{"compound": "BiO3Sc", "space_group": "Cc", "system": "uniaxial [001] strain of +1.5%", "method": "r2SCAN", "electron band mass [m_0]": 0.53}
{"compound": "Ba2SrSn2O7", "space_group": "I4/mmm", "method": "BLYP+D3", "electron band mass [m_0]": 0.35}
{"compound": "C5Si2TaTi2", "space_group": "P3m1", "method": "MACE-MPA-0 (machine-learned potential)", "G_Hill [GPa]": 60.53, "E_Hill [GPa]": 161.3, "elastic constant C11 [GPa]": 256.2, "elastic constant C12 [GPa]": 117.9, "elastic constant C13 [GPa]": 109.7, "elastic constant C33 [GPa]": 253.4}
{"compound": "CoLaPdSb2", "space_group": "P4/nmm", "method": "r2SCAN", "mean atomic volume [Å3/atom]": 21}
{"compound": "TiRhCoTl", "space_group": "I-4m2", "method": "LDA", "D(E) averaged from about 0.4 eV below to about 0.4 eV above EF [states/eV per atom]": 0.799, "largest single-site spin moment (m_max) [Bohr magnetons]": 0.878}
{"compound": "O8Pb3SrV2", "space_group": "Amm2", "system": "at the lattice parameters of Ba3SrV2O8", "method": "PBEsol+DMFT", "highest long-lived on-site d-electron moment in the paramagnetic (PM) phase [Bohr magnetons]": 0.999, "highest instantaneous on-site magnetic moment of the d electrons [Bohr magnetons]": 1.603}
{"compound": "carbon ditelluride (CTe2)", "space_group": "Pbcn", "method": "HSE06+D3", "computed direct gap Eg,dir [eV]": 1.598, "harmonic mean of the directional hole effective masses [m_0]": 0.491}
{"compound": "strontium hexafluorogermanate (SrGeF6)", "space_group": "R-3", "method": "SevenNet-0 (machine-learned potential)", "remark": "without LO-TO splitting", "highest-frequency Γ mode without LO–TO splitting [cm⁻¹]": 597}